* strontium gallium aluminum silicide (Sr4Ga12Al15Si) (space group Imm2, orthorhombic): MS-B86bl DOS near E_F (about ±0.4 eV) 0.271 states/eV per atom
* intermetallic LaZnGa3 (space group I4mm, tetragonal), Li on the Ga site (Li_Ga) (5-fold site), 1-in-15 replacement: r²SCAN DOS near E_F (about ±0.4 eV) 0.284 states/eV per atom
* ordered Hf1.5Zr0.5NbN3 (space group P-6m2, hexagonal), neutral Hf-on-Zr antisite defect (Hf_Zr), 48-atom host supercell: HSE DOS near E_F (about ±0.4 eV) 0.269 states/eV per atom
* intermetallic ZrIn2Al (space group I4/mmm, tetragonal): r2SCAN+SOC DOS near E_F (about ±0.4 eV) 0.323 states/eV per atom
* ordered HfSe1.8Te0.2 (space group P3m1, trigonal), Cl on the Se site (Cl_Se) (site 1 of 9), 1-in-27 replacement: rVV10 DOS near E_F (about ±0.4 eV) 0.249 states/eV per atom
* intermetallic Mg4AuSn (space group R-3m, rhombohedral), Ga on the Mg site (Ga_Mg) (10-fold site), 1-in-16 replacement: r2SCAN+rVV10 DOS near E_F (about ±0.4 eV) 0.352 states/eV per atom
* zirconium nickel silicide (ZrNi6Si4) (space group P-6m2, hexagonal): WC (remark: doubtful: the average over energy may be far from the value at the Fermi level itself, and can even change the other way) DOS near E_F (about ±0.4 eV) 0.504 states/eV per atom
* lanthanum iridium zinc germanide (La2Ir4ZnGe3) (space group P-4m2, tetragonal): GGA-PBEsol DOS near E_F (about ±0.4 eV) 0.544 states/eV per atom
* discandium carbide (space group P-3m1, trigonal): MN12-SX DOS near E_F (about ±0.4 eV) 0.629 states/eV per atom
* copper sulfide (Cu5S4) (space group I-42m, tetragonal): GGA-PBEsol DOS near E_F (about ±0.4 eV) 0.630 states/eV per atom
* MoHfS2Te2 (space group Cm, monoclinic): MS-PBEl DOS near E_F (about ±0.4 eV) 0.402 states/eV per atom
* tantalum niobium tungsten sulfide (TaNb2WS8) (space group Pmm2, orthorhombic), Sb on the S site (Sb_S) (next to 1 Nb and 2 Ta), 1-in-16 replacement: HSE DOS near E_F (about ±0.4 eV) 0.336 states/eV per atom
* ordered Ge2.5Si2.5C (space group P1, triclinic): HSE DOS near E_F (about ±0.4 eV) 0.062 states/eV per atom
* intermetallic Nb2Au12ZnNi (space group I4/mmm, tetragonal): DFT-LDA DOS near E_F (about ±0.4 eV) 0.981 states/eV per atom
* zirconium rhodium silicide (Zr2Rh3Si) (space group R-3m, rhombohedral), neutral Si-on-Rh antisite defect (Si_Rh), 24-atom host supercell: HSE DOS near E_F (about ±0.4 eV) 0.497 states/eV per atom
* lanthanum gold arsenide (LaAuAs) (space group P3m1, trigonal): GGA-PBEsol DOS near E_F (about ±0.4 eV) 0.595 states/eV per atom
* Hf2Cu2GeSiBi2 (space group P-4m2): r²SCAN DOS near E_F (about ±0.4 eV) 0.265 states/eV per atom
* lanthanum yttrium gold germanide (LaYAu2Ge2) (space group Imm2, orthorhombic): HSE DOS near E_F (about ±0.4 eV) 0.338 states/eV per atom
* Au5Ag (space group Cmmm), Mg substituting for Ag, 1 in 6: r²SCAN DOS near E_F (about ±0.4 eV) 0.258 states/eV per atom
* intermetallic MnPd5 (space group Amm2, orthorhombic), neutral Mn-on-Pd antisite defect (Mn_Pd) (site 3 of 3), 36-atom host supercell: SCAN+rVV10 DOS near E_F (about ±0.4 eV) 1.001 states/eV per atom, spin polarization around the Fermi energy -1.97 %, cell spin magnetic moment 5.536 Bohr magnetons, highest spin moment of any atom 4.147 Bohr magnetons
* intermetallic Sc4PtCu2Ga (space group R-3m, rhombohedral), W on the Sc site (W_Sc) (14-fold site), 1-in-16 replacement: DFT-LDA DOS near E_F (about ±0.4 eV) 0.734 states/eV per atom
* Sc2SbBi (space group P63/mmc, hexagonal), P on the Sb site (P_Sb), 12.5% P-doped: r²SCAN DOS near E_F (about ±0.4 eV) 0.226 states/eV per atom
* intermetallic Ca2NiZn7 (space group P-4m2, tetragonal), neutral Zn vacancy defect (Vac_Zn) (site 1 of 5), 30-atom host supercell: r²SCAN DOS near E_F (about ±0.4 eV) 0.426 states/eV per atom
* intermetallic SrMg5 (space group P6/mmm, hexagonal): v2-sregTM DOS near E_F (about ±0.4 eV) 0.584 states/eV per atom